Computed values

crystal & space group & theory & calculated least direct gap by G0W0 with spin-orbit coupling [eV] & calculated excess of the least direct gap over the band gap by G0W0 with spin-orbit coupling [eV] \\
\hline
M'-yttrium tantalate & - & G0W0@r2SCAN (with r2SCAN's spin-orbit coupling added) & 6.71 & 0.44 \\
Tl$_{2}$Si$_{2}$O$_{5}$ & Pbcn, orthorhombic & G0W0@r2SCAN (with r2SCAN's spin-orbit coupling added) & 4.43 & 0.20 \\
RbPbNb$_{3}$MoO$_{12}$ & R3m, rhombohedral & G0W0@r2SCAN (with r2SCAN's spin-orbit coupling added) & 3.73 & 0.05 \\
Cs$_{2}$Zn$_{3}$Se$_{4}$ & Ibam, orthorhombic & G0W0@r2SCAN (with r2SCAN's spin-orbit coupling added) & 3.65 & 0.00 \\
CsGeTe$_{2}$ & P2$_{1}$/c, monoclinic & G0W0@r2SCAN (with r2SCAN's spin-orbit coupling added) & 1.60 & 0.06 \\
Ca2GeS4 & Pnma & G0W0@r2SCAN (with r2SCAN's spin-orbit coupling added) & 4.60 & 0.07 \\
RuMo$_{2}$Se$_{4}$ & P-1, triclinic & G0W0@r2SCAN (with r2SCAN's spin-orbit coupling added) & 0.93 & 0.00 \\
MgBe$_{2}$S$_{3}$ & Cc, monoclinic & G0W0@r2SCAN & 6.15 & 0.27 \\
Sr3As4 & Fdd2 & G0W0@r2SCAN (with r2SCAN's spin-orbit coupling added) & 1.58 & 0.27 \\
TiSn3O8 & Pc & G0W0@r2SCAN (with r2SCAN's spin-orbit coupling added) & 3.58 & 0.00 \\
BiScO$_{4}$ & P2/c, monoclinic & G0W0@r2SCAN (with r2SCAN's spin-orbit coupling added) & 3.04 & 0.06 \\
ZnBeTe$_{2}$ & I-42d, tetragonal & G0W0@r2SCAN (with r2SCAN's spin-orbit coupling added) & 2.94 & 0.06 \\
AlGe$_{2}$AsO$_{8}$ & Immm, orthorhombic & G0W0@r2SCAN (with r2SCAN's spin-orbit coupling added) & 4.02 & 0.00 \\
B3O2F5 & P21/c & G0W0@r2SCAN & 13.38 & 0.00 \\
Mg$_{2}$GeS$_{4}$ & Imma, orthorhombic & G0W0@r2SCAN (with r2SCAN's spin-orbit coupling added) & 1.69 & 0.03 \\
NbO$_{2}$I & Ama2, orthorhombic & G0W0@r2SCAN (with r2SCAN's spin-orbit coupling added) & 2.17 & 0.02 \\